1. ZrO2: monoclinic ZrO2 with 1 C and 2 Y added, and 2 Zr removed, structure 16ee52: our DFT code (PBEsol) energy change from the start -0.90 eV
2. ordered Sr0.25Ca0.75O (#139): DD-r²SCANH with spin-orbit coupling calculated band-gap energy 6.44 eV
3. RuIr (Pmma), (001) surface: r²SCAN surface energy 2.98 J m⁻²
4. LaRh2Ga2 (#129): r²SCAN magnetic moment 0.00 μB per atom
5. GaAs (dopant: Cd, doping density: 10^16/cm³, growth: 1000 °C at anion share 0.45): our DFT code (r²SCAN) log10 of the p-type carrier density in 1/cm³ 16.14, acceptor ionisation energy 0.0278 eV, dopant chemical potential relative to saturation -1.42 eV
6. CeIr2Si2 (#139), (001) face: learned potential, on a structure that it relaxed and DFT didn't MLIP adsorption energy of N (MLIP-relaxed structure, no DFT relaxation) -1.41 eV, MLIP adsorption energy of O (MLIP-relaxed structure, no DFT relaxation) -2.30 eV, ΔΔE_ads(N − O) with both relaxation and energies from a machine-learning interatomic potential and no DFT relaxation 0.89 eV
7. Ga-doped Si with a doping level of 10^20.45 cm⁻³ and a growth temperature of 1200 °C: HSE (25% exact exchange in Si, 33% in Ge) acceptor ionisation energy 0.0513 eV
8. ZrIrSn (P-62m), (11-21) surface: learned potential, on a structure that it relaxed and DFT didn't MLIP adsorption energy of N (MLIP-relaxed structure, no DFT relaxation) -1.08 eV
9. LaWN3 (#46): r²SCAN crystallographic density D_x 9.35 g/cm^3, energy above the convex hull of competing phases -92 meV per atom, cohesive energy 6.47 eV/atom
10. TaMoN (#129), neutral N monovacancy (VN), under nitrogen-rich conditions: r²SCAN formation energy 3.36 eV
11. PtInCl7 (#21): HSE calculated minimum direct band gap 3.12 eV
12. Th (Fm-3m), (331) surface: GGA-PBE surface energy 1.21 J m⁻²
13. LaH2 (P-3m1): r²SCAN+rVV10 largest atomic magnetic moment 0.10 Bohr magnetons, net magnetization 0.12 T, absolute value of the spin polarization at E_F 2 %, min(E_non-FM) − E_FM 15 meV per magnetic atom
14. SiC: 4H-SiC with 3 C and 1 O added, and 2 Si removed, structure 9e8d1e: our DFT code (PBEsol) energy change from the start -6.45 eV
15. GaAs (dopant: Be, doping density: 10^20/cm³, growth: 400 °C at anion share 0.65): VASP (PBEsol with hybrid band edges) log10 of the p-type carrier density in 1/cm³ 19.62, acceptor ionisation energy 0.0202 eV, dopant chemical potential relative to saturation 0.138 eV
16. TlMgP3O9 (#188): r²SCAN self-trapped hole (STH) binding energy 0.74 eV, self-trapped hole level depth 1.98 eV